Formula	Space group	Case	Theory	Result
MoCo3Si4	No. 146	+0.5% (0001) biaxial strain	r2SCAN meta-GGA	DOS within ~0.2 eV of E_F 0.700 states/eV per atom; energy difference ΔE with respect to the unstrained lattice 0.666 meV/atom; mean biaxial stress (tension positive) 1.674 GPa
VAl4	No. 87	-	DFT-LDA	DOS within ~0.2 eV of E_F 0.618 states/eV per atom